First-principles data

SiCl4 adsorbed on fluorinated MgO(111), with 13.1 bridging F per nm², coverage 1.09 per nm², intact / r2SCAN+rVV10 / deformation energy of the surface 0.00 eV / deformation energy of the adsorbate 0.00 eV / interaction energy of the deformed adsorbate and surface -0.34 eV / nonlocal dispersion term of the adsorption energy -0.26 eV / zero-point energy change on adsorption 0.01 eV / highest harmonic wavenumber of the adsorbate 617 cm-1
α-cristobalite SiO2(101) with 4.9 single silanols per nm², reaction O-Sn(NMe2)3* + NH3 → O-Sn(NH2)(NMe2)2* + HNMe2 (co-reactant's ligand exchange; following O-H* + Sn(NMe2)4 → O-Sn(NMe2)3* + HNMe2; the grafted Sn is bonded to one O of the surface), 1.63 nm² cell / transition-state theory on HSE06-D3(BJ)//r2SCAN+rVV10 (remark: r2SCAN+rVV10 missed its lab check on barriers; the products lie above the transition state) / log10 of the rate of crossing the barrier in s⁻¹ (from the gas at 1 Torr, per free site, 100 °C) 3.7 / log10 of the rate of crossing the barrier in s⁻¹ (from the gas at 1 Torr, per free site, 200 °C) 3.1 / log10 of the rate of crossing the barrier in s⁻¹ (from the gas at 1 Torr, per free site, 300 °C) 2.8 / log10 of the rate of crossing the barrier in s⁻¹ (from the gas at 1 Torr, per free site, 400 °C) 2.5 / log10 of the rate constant of crossing the barrier in s⁻¹ (from the adsorbed state, 100 °C) 5.4 / log10 of the rate constant of crossing the barrier in s⁻¹ (from the adsorbed state, 200 °C) 6.7
gaseous SiHFI⁺, singlet, cation of: fluoroiodosilyl radical / ωB97X-D3(BJ) / harmonic wavenumber (mode 1 of 6 in ascending order) 214 cm-1 / harmonic wavenumber (mode 2 of 6 in ascending order) 462 cm-1 / harmonic wavenumber (mode 3 of 6 in ascending order) 528 cm-1 / harmonic wavenumber (mode 4 of 6 in ascending order) 804 cm-1 / harmonic wavenumber (mode 5 of 6 in ascending order) 1031 cm-1 / harmonic wavenumber (mode 6 of 6 in ascending order) 2358 cm-1
the gas-phase dissociative ionization e⁻ + RhF(CO)2 → Rh(CO)2⁺ + F + 2 e⁻ / r2SCAN-D4//ωB97X-D3(BJ) (remark: not checked against measurements; a ground state's spin is unsure) / thermochemical threshold energy at 0 K 12.58 eV
Si-I, Hᵢ-S_Si, charge +1, atom: S with 3 Si at 2.33 Å, part of the defect / r2SCAN ΔSCF (remark: such values missed their lab check, which had only other elements; one k-point can split like atoms by about 0.3 eV; less sure, as charge may have moved towards the hole) / core-level S 2p binding-energy shift (relative to S on Si's site at charge 0) 0.59 eV / final-state (screening) part of the S 2p shift (relative to S on Si's site at charge 0) 0.35 eV
melt-quenched amorphous InGaZnO₄ (quench rate 270 K/ps), Ga atom (bonded to 4 O; 3.28 Å from the defect) at an O vacancy holding one H (charge -1; as H on metal; the missing O was bonded to 1 In, 1 Ga and 1 Zn; nearest metals Zn at 1.5 Å, Ga at 2.0 Å, In at 2.8 Å, In at 3.2 Å and Ga at 3.3 Å) / r2SCAN meta-GGA (remark: such values missed their lab check; a learned potential made the glass; it may ionize in a larger cell; metals trap two of the electrons, and in HSE06 such forms are almost never as stable as charge +1) / quadrupole coupling C_Q of ⁷¹Ga -22.5 MHz / field-gradient asymmetry η 0.74
HfZrO₄ (Pc, #7), V_O-V_O, polar orthorhombic phase, Hf and Zr in alternate (001) planes, charge -1, spin 1/2, on the O site with 2 Hf and 2 Zr at a mean 2.19 Å and the O site with 2 Hf and 2 Zr at a mean 2.19 Å, about C1 symmetry, nucleus: O with 2 Zr at 2.02 to 2.19 Å and 1 Hf at 2.09 Å, 3.6 Å from the atom with the most spin / r2SCAN on HSE06 geometries (remark: this charge is never the stable one; in a test radical the isotropic part was over 25% off the all-electron value) / isotropic ¹⁷O hyperfine coupling a -9.77 MHz / axial ¹⁷O hyperfine coupling b (A∥ = a + 2b) -1.87 MHz
AlH3(N(CH3)3) adsorbed on Al-terminated γ-TiAl(110) / r2SCAN+rVV10//rev-vdW-DF2 (remark: the same calculation in rev-vdW-DF2 missed its lab check on binding energies; the slab's lower magnetic state isn't used) / harmonic free energy of adsorption at 10 Pa (200 °C) -0.81 eV / harmonic free energy of adsorption at 10 Pa (300 °C) -0.53 eV / harmonic free energy of adsorption at 10 Pa (400 °C) -0.26 eV
otherwise clean Si(001)-2×1, reaction SiH3* → SiH2* + H* (decomposition of an adsorbed fragment; the group's H moves to a surface Si atom that is three or more bonds from its site, and its Si atom bonds to a surface Ge atom that is bonded to its site) at the two atoms of one dimer (Si-SiH3 and Ge-H), 2.36 nm² cell / RPBE//r2SCAN+rVV10 (remark: r2SCAN+rVV10 missed its lab check on barriers; a bare dimer is flat rather than buckled in some state; a lower path may exist; a spin crossing wasn't calculated; a structure isn't fully relaxed; its electronic state is in doubt) / activation barrier 1.09 eV / reverse barrier 0.70 eV
oxygen vacancy near the a-Al₂O₃/a-In₃GaZn₂O₈ interface, at a depth of 3.3 Å in amorphous Al₂O₃ from interface 1, 4-fold coordinated by Al / HSE06 hybrid DFT (remark: one site in one model) / net spin moment (charge state +2) 0.00 μB / shortest distance across the vacancy, Al-Al (charge state +2) 3.11 Å
gaseous Mo(CO)3(NH3), name: amminetricarbonylmolybdenum / binary-encounter-Bethe (BEB) theory on Hartree-Fock orbitals with an ωB97M-V threshold (remark: not checked against measurements; Hartree-Fock's electronic state may differ from DFT's) / peak total electron-impact ionization cross section 17.6 Å² / electron energy at the peak of the ionization cross section 82 eV
homogeneous gas reaction in which NbBr₅ and Al(CH₃)₃ swap ligands to yield Nb(CH₃)Br₄ and Al(CH₃)₂Br / PBE0-D3(BJ)//ωB97X-D3(BJ) (remark: not checked against measurements; one step's saddle wasn't found in DFT) / transition-state enthalpy at 298 K (relative to the separated reactants, singlet path, step 2 of 2) -56.5 kJ/mol
bare Mo(110), reaction [C6H6N]* + Mo(NtBu)2(NMe2)2 → NMe2* + [C6H6N]Mo(NtBu)2(NMe2)* (Mo(NtBu)2(NMe2)2 = bis(tert-butylimido)bis(dimethylamido)molybdenum) at a full inhibitor layer of aniline (bound by aniline → C6H6N* + ½ H2; 2.6 per nm²), less one molecule per cell,, 1.54 nm² cell, gas at 10 Pa / transition-state theory on rev-vdW-DF2//r2SCAN+rVV10 (remark: not checked against measurements; an unconfirmed saddle; with estimated vibrations) / Arrhenius activation energy of the reaction from the adsorbed state (250 °C) 0.13 eV / log10 of the rate constant of the reaction from the adsorbed state in s⁻¹ (250 °C) 8.2 / log10 of the reverse rate constant in s⁻¹ (250 °C) 4.7 / log10 of the forward rate per site in s⁻¹, ignoring the reverse reaction (250 °C) 0.3
α-AlF₃(011̄2) carrying one AlF₃ adspecies, reaction Al* + 3 F* + 2 H2(g) → AlH2F(g) + 2 HF(g) at the added Al atom (originally bonded to 5 F), surface area of 1.92 nm² per cell / rev-vdW-DF2//r2SCAN+rVV10 (remark: r2SCAN+rVV10 missed its lab check on which materials etch) / overall reaction energy per atom removed 6.14 eV
dissociation of adsorbed O₂ into 2 O adatoms on Ir(111) at an acetylacetonate coverage of 3.1 nm⁻², 1.61 nm² cell, acac: acetylacetonate / r2SCAN+rVV10//rev-vdW-DF2 (remark: the same calculation in rev-vdW-DF2 missed its lab check on clean surfaces' barriers; the layer rearranges into a lower form than its reference; an adsorbed state may be short-lived; the layer has a lower arrangement that the search missed; the barrier may be far too high, as the path may not begin at the reactant's lowest pose; counts from the reactant's rearranged layer; the top may be too high, as its layer is in a higher form than the reactant's; the search may have missed a lower arrangement of the layer) / activation barrier from the adsorbed reactant 0.36 eV
the reaction Ta(N(CH3)2)(NH2)* → Ta(N(CH3)2)* + NH2* on N-terminated ε-TaN(10-11) / RPBE//rev-vdW-DF2 / activation barrier from the adsorbed reactant 0.79 eV